With r²SCAN+rVV10, we obtain for Rb₂CuHgBr₆ in P1̄, No. 2 a magnetic moment of 0.00 Bohr magnetons per atom.

Calculations on monoclinic lithium carbonate with DFT-PBE yield a magnetic moment of 0.00 Bohr magnetons per atom.

With rev-vdW-DF2, we obtain for palladium chloride in C2/m, No. 12 a magnetic moment of 0.00 Bohr magnetons per atom.

With DFT (r2SCAN), we obtain for Tm₃AuN in Pm3̄m, No. 221 (remark: 4f moments left out) a magnetic moment of 0.19 Bohr magnetons per atom.